First-principles data

crystal  space group  case  functional  remark  result
elpasolite Cs$_{2}$NaInF$_{6}$  -  -  DFT (PBEsol)  -  ν$_{VRH}$ 0.273; longitudinal sound speed in the polycrystalline material 3.623 km s⁻¹; isotropic aggregate V$_{S}$ 2.026 km s⁻¹; elastic-constant Debye temperature T$_{D}$ 258.7 K
zinc-blende SiGe  -  -  TASK  -  calculated lowest direct band-gap energy E$_{dir}$ 2.800 eV
Tl$_{2}$VSCl$_{5}$  I4mm  lattice fixed to that of Tl$_{2}$TaSCl$_{5}$  HSE06 hybrid DFT  -  mean nearest-neighbour distance 2.508 Å; mean V-site bond distance (CN = 6) 2.302 Å
V$_{2}$WS$_{4}$Te$_{2}$  P3m1  lattice fixed to that of Ta$_{2}$WS$_{4}$Te$_{2}$  PBEsol+DMFT  -  calculated energy gap 0.00 eV
TbPtAs  F$\bar{4}$3m  -  BEEF-vdW  without LO-TO splitting  highest optical phonon frequency at Γ 144 cm⁻¹
Ta$_{2}$Ir$_{5}$RuSi$_{4}$  I4/mmm  -  MACE-MPA-0 (machine-learned potential)  -  atomic volume 13.9 Å³/atom
CoPt$_{7}$Si$_{2}$  I4/mmm  -  MACE-MPA-0 (machine-learned potential)  without LO-TO splitting  highest optical phonon frequency at Γ 376 cm⁻¹
Sc$_{4}$Si$_{5}$Ge$_{3}$  Cm  -  PET-OMat-S (machine-learned potential)  -  G$_{H}$ 67.49 GPa; VRH-averaged elastic modulus E 160.8 GPa; ν$_{VRH}$ 0.191; longitudinal sound speed in the polycrystalline material 6.438 km s⁻¹; isotropic aggregate V$_{S}$ 3.979 km s⁻¹; elastic-constant Debye temperature T$_{D}$ 503.5 K
RuNb$_{2}$Cr$_{2}$N$_{5}$  Imm2  -  HSE12  -  magnetization M 0.44 Bohr magnetons per atom
Mn$_{3}$Pt$_{4}$Cu  P4/mmm  -  DFT (PBEsol)  not the ground state  atomic volume 14.0 Å³/atom
FeRu4In5  P4/mmm  at 10 GPa  DFT-LDA  -  N(E) within ~0.2 eV of E$_{F}$ 1.101 states/eV per atom; spin polarization near E$_{F}$ -25.98 %; maximum local spin moment 1.739 μB
MnAu$_{8}$Cu$_{2}$  C2/m  +1.5% (100) biaxial strain, out-of-plane dimension fixed  r2SCAN meta-GGA  -  N(E) within ~0.4 eV of E$_{F}$ 0.296 states/eV per atom; spin polarization near E$_{F}$ -3.51 %; maximum local spin moment 4.412 μB; ΔE vs. the undeformed cell 6.884 meV/atom; average in-plane stress (σ$_{xx}$ + σ$_{yy}$)/2 (tensile > 0) 4.290 GPa
Pb$_{2}$CdO$_{2}$I$_{2}$  C2/m  -  vdW-DF-cx  without LO-TO splitting  highest optical phonon frequency at Γ 454 cm⁻¹
K$_{2}$OsRuF$_{12}$  C2  -  DFT (PBEsol)  -  atomic volume 18.7 Å³/atom
HgZn$_{4}$S$_{2}$Te$_{3}$  R3m  -  Stillinger-Weber (force field)  -  G$_{H}$ 27.95 GPa; VRH-averaged elastic modulus E 75.10 GPa; elastic modulus C$_{11}$ 134.4 GPa; elastic modulus C$_{12}$ 69.58 GPa; elastic modulus C$_{13}$ 53.26 GPa; elastic modulus C$_{33}$ 108.0 GPa
In$_{4}$GeS$_{3}$  I4/mmm  -  DFT (PBEsol)  -  atomic volume 21.6 Å³/atom
Fe$_{6}$GaTl  P4/mmm  biaxially strained by +0.75% in the (001) plane  DFT (PBEsol)  -  strain along the (001) plane normal -1.132 %
CdI2-type SiS$_{2}$  -  -  HSE06+D3(BJ)  -  calculated energy gap 2.23 eV
HfSiO$_{4}$  I4$_{1}$/amd  uniaxial [001] strain of -0.5%  DFT (PBEsol)  doubtful: two programs disagree under PBEsol  direction-averaged hole mass m$_{h}$ (harmonic mean) 2.203 mₑ
HfPdAgAl  P42/mmc  -  RPA@r2SCAN  -  E − E(F$\bar{4}$3m ordering) 9.755 meV/atom
Cu$_{4}$Ag$_{2}$Al$_{9}$  C2/m  uniaxial [010] strain of +0.75%  EAM (force field)  -  ΔE vs. the undeformed cell 0.283 meV/atom; uniaxial stress (tension positive) 0.765 GPa
HfWO$_{5}$  Pm  -  PET-OMat-S (machine-learned potential)  -  lowest zone-center optical phonon frequency (negative if imaginary) 57.46 cm⁻¹
Ta2VFe3  R-3m  -  DFT-LDA  doubtful  atomic volume 12.5 Å³/atom
FeNiAl$_{2}$  P4/mmm  -  LDA+SOC  -  N(E) within ~0.2 eV of E$_{F}$ 0.546 states/eV per atom